r2SCAN+rVV10 gives one Ga atom on free-standing monolayer h-BN with a four-atom hole (one N and its three neighbours) whose 6 rim atoms each carry one H (remark: not checked against measurements) a barrier to pass through the sheet from where it lands of 1.01 eV.